First-principles data

According to r2SCAN, quasi-harmonic to first order, Sr6Mg23 in No. 225 has a r²SCAN orientation-averaged coefficient of linear thermal expansion at room temperature of 20.3 10⁻⁶/K, an average Grüneisen parameter at room temperature (r2SCAN) of 1.26 and an isochoric temperature derivative of pressure at room temperature from r2SCAN of 1.76 MPa/K.
At the r2SCAN, quasi-harmonic to first order level, Hf2ZrGe2 in No. 127 shows a r²SCAN orientation-averaged coefficient of linear thermal expansion at room temperature of 8.3 10⁻⁶/K, a r2SCAN average linear TEC in the range 300–1000 K of 8.6 10⁻⁶/K, an average Grüneisen parameter at room temperature (r2SCAN) of 1.58 and an isochoric temperature derivative of pressure at room temperature from r2SCAN of 3.33 MPa/K.
At the r2SCAN, quasi-harmonic to first order level, ZnMnSnO4 in P4122 shows a r²SCAN orientation-averaged coefficient of linear thermal expansion at room temperature of 6.7 10⁻⁶/K, a r2SCAN average linear TEC in the range 300–1000 K of 8.1 10⁻⁶/K, an average Grüneisen parameter at room temperature (r2SCAN) of 1.11 and an isochoric temperature derivative of pressure at room temperature from r2SCAN of 3.04 MPa/K.
According to r2SCAN, quasi-harmonic to first order, rock-salt YC has a r²SCAN orientation-averaged coefficient of linear thermal expansion at room temperature of 7.9 10⁻⁶/K, a r2SCAN average linear TEC in the range 300–1000 K of 8.76 10⁻⁶/K, an average Grüneisen parameter at room temperature (r2SCAN) of 1.32 and an isochoric temperature derivative of pressure at room temperature from r2SCAN of 2.99 MPa/K.
In experiments on CdS (P63mc), the Grüneisen parameter is 0.61 (298 K). In experiments on CdS (phase not stated), the linear thermal expansion coefficient is 4.2 10⁻⁶/K (polycrystal, 300 K, pressed). According to r2SCAN, quasi-harmonic to first order, zinc-blende CdS has a r²SCAN orientation-averaged coefficient of linear thermal expansion at room temperature of 4.0 10⁻⁶/K, a r2SCAN average linear TEC in the range 300–1000 K of 4.7 10⁻⁶/K, an average Grüneisen parameter at room temperature (r2SCAN) of 0.48 and an isochoric temperature derivative of pressure at room temperature from r2SCAN of 0.72 MPa/K.
According to r2SCAN, quasi-harmonic to first order, SrTm2O4 in Pnma has a r²SCAN orientation-averaged coefficient of linear thermal expansion at room temperature of 9.2 10⁻⁶/K, a r2SCAN average linear TEC in the range 300–1000 K of 10.3 10⁻⁶/K, an average Grüneisen parameter at room temperature (r2SCAN) of 1.46 and an isochoric temperature derivative of pressure at room temperature from r2SCAN of 3.60 MPa/K.
At the r2SCAN, quasi-harmonic to first order level, kesterite-type Ag2ZnGeS4 shows a r²SCAN orientation-averaged coefficient of linear thermal expansion at room temperature of 7.3 10⁻⁶/K, a r2SCAN average linear TEC in the range 300–1000 K of 8.1 10⁻⁶/K, an average Grüneisen parameter at room temperature (r2SCAN) of 0.81 and an isochoric temperature derivative of pressure at room temperature from r2SCAN of 1.42 MPa/K.
At the r2SCAN, quasi-harmonic to first order level, Ti5Si4 in P41212 shows a r²SCAN orientation-averaged coefficient of linear thermal expansion at room temperature of 8.1 10⁻⁶/K, a r2SCAN average linear TEC in the range 300–1000 K of 9.1 10⁻⁶/K, an average Grüneisen parameter at room temperature (r2SCAN) of 1.50 and an isochoric temperature derivative of pressure at room temperature from r2SCAN of 3.57 MPa/K.
At the r2SCAN, quasi-harmonic to first order level, MnPt7 in No. 225 shows a r²SCAN orientation-averaged coefficient of linear thermal expansion at room temperature of 9.6 10⁻⁶/K, a r2SCAN average linear TEC in the range 300–1000 K of 10.0 10⁻⁶/K, an average Grüneisen parameter at room temperature (r2SCAN) of 2.58 and an isochoric temperature derivative of pressure at room temperature from r2SCAN of 7.02 MPa/K.
According to r2SCAN, quasi-harmonic to first order, Pb3GeO8 in No. 71 has a r²SCAN orientation-averaged coefficient of linear thermal expansion at room temperature of 6.8 10⁻⁶/K, a r2SCAN average linear TEC in the range 300–1000 K of 8.3 10⁻⁶/K, an average Grüneisen parameter at room temperature (r2SCAN) of 1.12, an isochoric temperature derivative of pressure at room temperature from r2SCAN of 2.87 MPa/K, an axial thermal expansivity along a at room temperature from r²SCAN of 3.5 10⁻⁶/K and a coefficient of thermal expansion αb in the b direction at room temperature calculated with r2SCAN of 7.7 10⁻⁶/K.
At the r2SCAN, quasi-harmonic to first order level, GdB2C2 in No. 127 shows a r²SCAN orientation-averaged coefficient of linear thermal expansion at room temperature of 5.8 10⁻⁶/K, a r2SCAN average linear TEC in the range 300–1000 K of 7.3 10⁻⁶/K, an average Grüneisen parameter at room temperature (r2SCAN) of 1.19 and an isochoric temperature derivative of pressure at room temperature from r2SCAN of 2.69 MPa/K.
At the r2SCAN, quasi-harmonic to first order level, Al2Si2O7 in No. 15 shows a r²SCAN orientation-averaged coefficient of linear thermal expansion at room temperature of 2.1 10⁻⁶/K, a r2SCAN average linear TEC in the range 300–1000 K of 3.7 10⁻⁶/K, an average Grüneisen parameter at room temperature (r2SCAN) of 0.37 and an isochoric temperature derivative of pressure at room temperature from r2SCAN of 0.87 MPa/K.
According to r2SCAN+rVV10, quasi-harmonic to first order, MgTe in No. 216 has a r²SCAN orientation-averaged coefficient of linear thermal expansion at room temperature of 5.2 10⁻⁶/K, a r2SCAN average linear TEC in the range 300–1000 K of 5.9 10⁻⁶/K, a r2SCAN mean Grüneisen constant at room temperature including London dispersion of 0.515 and an isochoric temperature derivative of pressure at room temperature from r2SCAN of 0.60 MPa/K.
In experiments on GeTe (R3m), the linear thermal expansion coefficient is 23 10⁻⁶/K (298 K). According to r2SCAN+rVV10, quasi-harmonic to first order, α-GeTe in No. 160 has a r²SCAN orientation-averaged coefficient of linear thermal expansion at room temperature of 14.1 10⁻⁶/K, a r2SCAN average linear TEC in the range 300–1000 K of 14.2 10⁻⁶/K, an average Grüneisen parameter at room temperature (r2SCAN) of 0.96, an isochoric temperature derivative of pressure at room temperature from r2SCAN of 1.43 MPa/K, an axial thermal expansivity along a at room temperature from r²SCAN of 17.2 10⁻⁶/K and a coefficient of thermal expansion αb in the b direction at room temperature calculated with r2SCAN of 17.2 10⁻⁶/K.
At the r2SCAN, quasi-harmonic to first order level, Bi3Al5O12 in No. 230 shows a r²SCAN orientation-averaged coefficient of linear thermal expansion at room temperature of 10.7 10⁻⁶/K, a r2SCAN average linear TEC in the range 300–1000 K of 12.1 10⁻⁶/K, an average Grüneisen parameter at room temperature (r2SCAN) of 2.08 and an isochoric temperature derivative of pressure at room temperature from r2SCAN of 5.45 MPa/K.
According to r2SCAN, quasi-harmonic to first order, FeCo7 in No. 229 has a r²SCAN orientation-averaged coefficient of linear thermal expansion at room temperature of 7.83 10⁻⁶/K, a r2SCAN average linear TEC in the range 300–1000 K of 8.5 10⁻⁶/K, an average Grüneisen parameter at room temperature (r2SCAN) of 1.38 and an isochoric temperature derivative of pressure at room temperature from r2SCAN of 4.84 MPa/K.
According to r2SCAN, quasi-harmonic to first order, chalcopyrite CdSnP2 in I-42d has a r²SCAN orientation-averaged coefficient of linear thermal expansion at room temperature of 5.5 10⁻⁶/K, a r2SCAN average linear TEC in the range 300–1000 K of 6.2 10⁻⁶/K, an average Grüneisen parameter at room temperature (r2SCAN) of 0.72, an isochoric temperature derivative of pressure at room temperature from r2SCAN of 1.06 MPa/K, an axial thermal expansivity along a at room temperature from r²SCAN of 6.2 10⁻⁶/K and a coefficient of thermal expansion αb in the b direction at room temperature calculated with r2SCAN of 6.2 10⁻⁶/K.
When CuGaS2 (I-42d) is measured, the linear thermal expansion coefficient is 7.7 10⁻⁶/K. According to r2SCAN+rVV10, quasi-harmonic to first order, chalcopyrite CuGaS2 in No. 122 has a r²SCAN orientation-averaged coefficient of linear thermal expansion at room temperature of 8.6 10⁻⁶/K, a r2SCAN average linear TEC in the range 300–1000 K of 9.5 10⁻⁶/K, an average Grüneisen parameter at room temperature (r2SCAN) of 1.12, an isochoric temperature derivative of pressure at room temperature from r2SCAN of 2.24 MPa/K, an axial thermal expansivity along a at room temperature from r²SCAN of 9.7 10⁻⁶/K and a coefficient of thermal expansion αb in the b direction at room temperature calculated with r2SCAN of 9.7 10⁻⁶/K.
According to r2SCAN, quasi-harmonic to first order, Heusler Co2ZrSn in No. 225 has a r²SCAN orientation-averaged coefficient of linear thermal expansion at room temperature of 9.35 10⁻⁶/K, a r2SCAN average linear TEC in the range 300–1000 K of 9.8 10⁻⁶/K, an average Grüneisen parameter at room temperature (r2SCAN) of 1.74 and an isochoric temperature derivative of pressure at room temperature from r2SCAN of 4.43 MPa/K.
At the r2SCAN, quasi-harmonic to first order level, Y4Ir3Ge in No. 25 shows a r²SCAN orientation-averaged coefficient of linear thermal expansion at room temperature of 10.7 10⁻⁶/K, a r2SCAN average linear TEC in the range 300–1000 K of 11.2 10⁻⁶/K, an average Grüneisen parameter at room temperature (r2SCAN) of 1.75 and an isochoric temperature derivative of pressure at room temperature from r2SCAN of 3.25 MPa/K.
According to r2SCAN, quasi-harmonic to first order, Zr3Ni6Al2 in No. 229 has a r²SCAN orientation-averaged coefficient of linear thermal expansion at room temperature of 10.5 10⁻⁶/K, a r2SCAN average linear TEC in the range 300–1000 K of 11.4 10⁻⁶/K, an average Grüneisen parameter at room temperature (r2SCAN) of 1.76 and an isochoric temperature derivative of pressure at room temperature from r2SCAN of 4.80 MPa/K.
According to r2SCAN, quasi-harmonic to first order, Ba3Al10TiO20 in No. 12 has a r²SCAN orientation-averaged coefficient of linear thermal expansion at room temperature of 5.5 10⁻⁶/K, a r2SCAN average linear TEC in the range 300–1000 K of 7.1 10⁻⁶/K, an average Grüneisen parameter at room temperature (r2SCAN) of 0.94 and an isochoric temperature derivative of pressure at room temperature from r2SCAN of 2.16 MPa/K.
At the r2SCAN, quasi-harmonic to first order level, Sc2InAl2 in No. 65 shows a r²SCAN orientation-averaged coefficient of linear thermal expansion at room temperature of 12.3 10⁻⁶/K, a r2SCAN average linear TEC in the range 300–1000 K of 13.1 10⁻⁶/K, an average Grüneisen parameter at room temperature (r2SCAN) of 1.519 and an isochoric temperature derivative of pressure at room temperature from r2SCAN of 2.93 MPa/K.
According to r2SCAN, quasi-harmonic to first order, TiMoB2 in No. 38 has a r²SCAN orientation-averaged coefficient of linear thermal expansion at room temperature of 5.1 10⁻⁶/K, a r2SCAN average linear TEC in the range 300–1000 K of 6.6 10⁻⁶/K, an average Grüneisen parameter at room temperature (r2SCAN) of 1.46 and an isochoric temperature derivative of pressure at room temperature from r2SCAN of 4.14 MPa/K.